First-principles data

r²SCAN+rVV10 predicts that the band of the Rh-F stretch of F bonded to Mo and Rh (mixed with the skeletal bend at Mo bonded to five F and three Rh; 2 modes per cell) at the reacting site after the step MoF6 → MoF5* + F* on pristine Rh(111) slab (1.0 nm² supercell) (remark: the product may have lower forms) has an avg. bond length (stretching bonds) of 2.230 Å, an axial component of the bond's Cartesian interatomic force constant of 1.5 eV/Å² and an assigned motion's contribution to the vibrational band of 53 %.
DFT-PBEsol predicts that the band of the Ge-Si stretch of Si bonded to three Cl and Ge (mixed with the symmetric Si-Cl stretch of Cl bonded to Si; skeletal bend at Si bonded to three Cl and Ge; one mode per cell) at the reacting site after the step SiCl2(g) + Cl* → SiCl3* (at a surface Ge atom next to Si) on Cl-passivated Si(001)-2×1 (2.4 nm² supercell) (remark: the product may have lower forms) has an avg. bond length (stretching bonds) of 2.396 Å.
DFT-PBEsol predicts that the band of the O-H stretch of OH bonded to Si (one mode per cell) at the reacting site after the step Zr-O-H* + HfCl4 → Zr-O-HfCl3* + HCl (earlier: ZrCl4 binds at O-H and loses Cl as HCl, then H2O replaces the grafted group's Cl with OH, releasing HCl (three times)) on alpha-cristobalite SiO$_{2}$ (101) surface carrying 4.9 × 10¹⁴ single silanols/cm² (1.6 nm² supercell) (remark: the product may have lower forms) has an avg. bond length (stretching bonds) of 0.975 Å.
r²SCAN+rVV10 predicts that the band of the Si-O stretch of OH bonded to Si (mixed with the bend of OH bonded to Si; motion of the slab's own bonds; the lower in wavenumber of 2 such; 3 modes per cell) at the reacting site before the step O-H* + HfCl4 → O-HfCl3* + HCl on Si$_{0.5}$Ge$_{0.5}$(100) with every dimer's Si capped by OH and its Ge by H, the OH groups on alternate sides of the row (1.2 nm² supercell) (remark: one random arrangement of the alloy) has an avg. bond length (stretching bonds) of 1.660 Å, an axial component of the bond's Cartesian interatomic force constant of 24.3 eV/Å² and an assigned motion's contribution to the vibrational band of 54 %.
r²SCAN+rVV10 gives the band of the Mo-O stretch of O bonded to Ga and Mo (mixed with the Ga-O stretch of O bonded to Ga and Mo; bend of OH bonded to two Zn; one mode per cell) at the reacting site before the step O-MoO2Cl* + H2O → O-MoO2(OH)* + HCl (earlier: MoO2Cl2 binds at O-H and loses Cl as HCl) on amorphous InGaZnO$_{4}$ surface model (OH coverage = 6.9 nm⁻²) (1.2 nm² supercell) (remark: one small patch, and a learned potential made the glass) an avg. bond length (stretching bonds) of 1.829 Å, an axial component of the bond's Cartesian interatomic force constant of 25.3 eV/Å² and an assigned motion's contribution to the vibrational band of 45 %.
DFT-PBEsol predicts that the band of the symmetric N-H stretch of weakly hydrogen-bonded NH2 bonded to Si (mixed with the symmetric N-H stretch of weakly hydrogen-bonded NH2 bonded to Hf and Si; one mode per cell) at the reacting site after the step N-H* + HfCl4 → N-HfCl3* + HCl on a-Si$_{3}$N$_{4}$ with NH$_{2}$ and NH surface densities of 4.3 and 4.3 nm⁻² (1.2 nm² supercell) (remark: one small patch, and a learned potential made the glass; the product may have lower forms) has an avg. bond length (stretching bonds) of 1.028 Å.
rev-vdW-DF2 predicts that the band of the Si-O stretch of O bonded to three Hf and Si (mixed with the bend of OH bonded to two Hf; 2 modes per cell) at the reacting site after the step O-H* + Si2Cl6 → O-Si(SiCl3)Cl2* + HCl (SiCl3 = trichlorosilyl) on hydroxylated m-HfO$_{2}$($\bar{1}$11) with 2.3 terminal and 2.3 bridging OH groups per nm² (1.3 nm² supercell) (remark: the product may have lower forms) has an avg. bond length (stretching bonds) of 1.788 Å.
DFT-PBEsol gives the band of the C-C stretch of CH bonded to two C and Pt (mixed with the bend of CH bonded to two C and Pt; bend of CH bonded to two C, Ir and Pt; the highest in wavenumber of 3 such; one mode per cell) at the reacting site after the step Pt(MeCp)Me3 → C9H15Pt* + H* (Pt(MeCp)Me3 dissociates at a C-H bond of the ring's methyl) on pristine Ir(111) slab (1.0 nm² supercell) (remark: the product may have lower forms) an avg. bond length (stretching bonds) of 1.416 Å.
rev-vdW-DF2 predicts that the band of the C-H stretch of CH3 bonded to N (the lower in wavenumber of 2 such; one mode per cell) at the reacting site after the step SiMe3(NMe2) → SiMe3* + NMe2* on pristine Al(111) slab (1.1 nm² supercell) (remark: the product may have lower forms) has an avg. bond length (stretching bonds) of 1.113 Å.
DFT-PBEsol gives the band of the Ru-O stretch of O bonded to Mo and Ru (the lower in wavenumber of 2 such; one mode per cell) at the reacting site before the step MoO2Cl* → MoO2* + Cl* (earlier: MoO2Cl2 dissociates at its bond to Cl) on pristine Ru(0001) slab (1.0 nm² supercell) an avg. bond length (stretching bonds) of 2.058 Å.
r²SCAN+rVV10 gives the band of the C-C stretch of CH3 bonded to C (mixed with the rock of CH3 bonded to C; symmetric N-C stretch of CH bonded to two C and N; the highest in wavenumber of 3 such; one mode per cell) at the reacting site after the step SiH3(NiPr2) → SiH3* + NiPr2* on pristine Mo(110) slab (1.1 nm² supercell) (remark: the product may have lower forms) an avg. bond length (stretching bonds) of 1.527 Å, an axial component of the bond's Cartesian interatomic force constant of 16.7 eV/Å² and an assigned motion's contribution to the vibrational band of 40 %.
rev-vdW-DF2 predicts that the band of the Ge-S stretch of S bonded to Ge and Hf (mixed with the Hf-S stretch of S bonded to Ge and Hf; one mode per cell) at the reacting site after the step S-H* + HfCl4 → S-HfCl3* + HCl on Ge(100)-(2×1), with one SH and one H on each dimer, and every SH on the same side of the row (1.3 nm² cell) (remark: the product may have lower forms) has an avg. bond length (stretching bonds) of 2.261 Å.